Computed values

## an As vacancy near the interface of Al2O3 on As-terminated GaAs(001), 6.5 Å into the GaAs from interface 1, the upper As-terminated (001) face of GaAs against Al2O3, at a site bonded to 4 Ga, Fermi level at the VBM of GaAs, against grey As
HISS results
remark: one site in one model; the defect moves or rebonds away from this site; not converged with the cell's size; not checked against measurements
defect formation energy in charge state -2: 6.29 eV
defect formation energy in charge state -3: 6.99 eV

## β-Ga2O3(010), hydroxylated, terminal OH 5.8 nm⁻², bridging OH 5.8 nm⁻², reaction OH* + H2O2 → OOH* + H2O (surface group's replacement), 1.37 nm² cell
r2SCAN+rVV10 results
remark: not checked against measurements
adsorption energy of the reactant before it reacts (negative values mean binding): -1.09 eV
E_rxn (separated products vs. separated reactants): 0.35 eV
reaction energy at the most stable site found, from separated reactants to separated products: -0.20 eV
energy of the adsorbed products relative to the separated reactants, before desorption: -0.95 eV
product desorption energy: 1.30 eV

## GaSb (F-43m) with 6.25% of the Ga atoms replaced by Ge (1.1×10²¹ cm⁻³), periodic array of neutral dopants, at the undoped r2SCAN+rVV10 lattice, no spin-orbit coupling
DFT (r2SCAN) results
remark: not checked against measurements; the sampled k-points may miss some valleys
electron Fermi energy (E_F − E_c) with the donors replaced by host atoms and their electrons compensated by jellium: 0.645 eV

## 4H-SiC [P63mc], F on C's site next to interstitial F, on the quasi-cubic site of C, net spin 0 μB at charge +2 and 1 μB at charge +1
hybrid DFT (HSE06) results
remark: such barriers missed their lab check, and real ones can be far lower
Marcus activation energy for electron capture by the defect in charge state +2: 0.70 eV

## otherwise bare β2(2×4)-reconstructed GaAs(001) surface, reaction SiH3* → SiH2* + H* (decomposition of an adsorbed fragment; the group's H moves to a surface As atom that is three or more bonds from its site, and its Si atom bonds to a surface Ga atom that is two bonds from its site) at a threefold atom at the trench's edge and the dimer atom that it bears (Ga-SiH3 and As-H), 2.55 nm² cell
HSE06-D3(BJ)//r2SCAN+rVV10 results
remark: not checked against measurements
reaction energy: 0.87 eV

## hydroxylated m-HfO2(-111) slab with 2.3 singly coordinated and 2.3 bridge-bonded OH groups per nm² of surface, surface Hf atom (bonded to 6 O, and to F of the adsorbate; 1.8 Å below the adsorbate-free surface's top heavy atom; one of 2 alike) beside intact adsorbed TiF4, coverage 0.76 per nm²
r2SCAN ΔSCF on r2SCAN+rVV10 geometries results
remark: its lab check passed, but had no case like this; its calibration, in a metal, may not carry over; less sure for a transition metal in a compound
E_B(Hf 4f7/2) (adsorbate-free surface E_vac = 0, calibrated to one experimental line): 21.52 eV

## 1T-HfS2, interstitial Pd (Pd_i)
r2SCAN+rVV10 results
palladium Bader net charge at a total defect charge of +1: 0.40 e
palladium Bader net charge at a total defect charge of 0: 0.07 e

## adsorbate-free InAs(110), reaction GaCl3(g) → GaCl2* + Cl* (dissociative adsorption; GaCl2 goes to the As atom and Cl to the In atom) at two bonded surface atoms (bare In and bare As), 1.57 nm² cell
r2SCAN+rVV10 results
d_Ga-As (new bond, final state): 2.33 Å
d_Cl-In (new bond, final state): 2.38 Å

## reaction Ni(CH2CHCH2)(Cp)* → Ni(CH2CHCH2)* + (Cp)* on Ni-terminated δ-Ni2Si(100) (axes b < a < c) precovered with 2.9 N(CH3)2 per nm², 1.05 nm² cell
RPBE//rev-vdW-DF2 results
remark: the barrier may be too high, as the path starts above the reactants' lowest state; the layer rearranges into a higher form than its reference, and a lower one may exist; it binds differently on the clean surface
ΔΔE_TS (covered − clean, each vs. gas phase): 3.47 eV

## GaInO4Zn [#10], W–vacancy complex (W_In–V_Ga), with its cations ordered, on the In site with 6 O neighbours at a mean 2.19 Å, net spin 1 μB at charge +1 and 0 μB at charge 0, in a metastable form at charge +1
DFT (r2SCAN) results
remark: the same atoms are lower as another defect
configuration-coordinate difference ΔQ between the q = +1 and q = 0 equilibrium geometries: 1.71 amu^½ Å
largest atomic displacement between the +1 and 0 charge states: 0.15 Å

## wurtzite GaN [P63mc], Ca on Ga's site next to Mn on Ga's site, charge 0, spin 3/2, about Cs symmetry, nucleus: Ga with 4 N at 1.94 to 1.97 Å, 3.14 Å from the atom with the most spin, mean of 2 alike
DD-PBE0 on HSE06 geometries results
C_Q(⁶⁹Ga): 7.60 MHz
∫(ρ↑ − ρ↓) dV over the atom's Voronoi cell: 0.006 electrons

## amorphous In-Zn mixed oxide with a molar In-to-Zn ratio of 2:1, O atom (bonded to 4 In; 2.78 Å from the defect) at an O vacancy (charge +2; the missing O was bonded to 2 In and 2 Zn; nearest metals Zn at 2.1 Å, In at 2.4 Å, Zn at 2.5 Å, In at 2.7 Å and In at 3.2 Å)
HSE06 on r2SCAN geometries results
remark: such values missed their lab check; a learned potential made the glass; the sign means little, as η is near 1
oxygen-17 quadrupolar coupling C_Q: -1.83 MHz

## gaseous RuCp(SiH3)(CO), name: carbonyl(cyclopentadienyl)(silyl)ruthenium
G0W0@ωB97X-D3(BJ)//ωB97X-D3(BJ) results
remark: not checked against measurements
binding energy of occupied level 19, counted from the highest, with levels of like energy grouped: 27.3 eV
binding energy of occupied level 20, counted from the highest, with levels of like energy grouped: 33.6 eV

## vacant O site near the interface of SiO2 on both polar faces of Al0.25Ga0.75N, 3.0 Å into the amorphous SiO2 from interface 1, the metal face, (0001), of Al0.25Ga0.75N against SiO2, total charge 0, reaction: Si-Si + H2O → Si-OH + H-Si
HSE06 + transition-state theory with a kT/h prefactor results
remark: one path at one site in one model; may include a change elsewhere in the stack; more than one step, with one saddle converged; not checked against measurements
log10 of the ZPE-corrected reverse rate constant in s⁻¹ at 125 °C: -21.4
log10 of the ZPE-corrected reverse rate constant in s⁻¹ at 400 °C: -7.2

## TaCl5/bixbyite-In2O3(111) (clean surface), coverage 0.56 per nm², reacted: split into TaCl4 (on In and O) and Cl (on In), 1 Ta-Cl bond opened
RPBE-D3//r2SCAN+rVV10 results
remark: not checked against measurements; other products may be lower
reactive chemisorption energy, gas-phase reference (negative = exothermic): -2.87 eV

## Al(CH3)2Cl2* → Al(CH3)2Cl* + Cl* over the clean Al-terminated D023-ZrAl3(110) surface
rev-vdW-DF2 results
remark: this method missed its lab check
barrier height from the adsorbed reactant to the transition state: 0.47 eV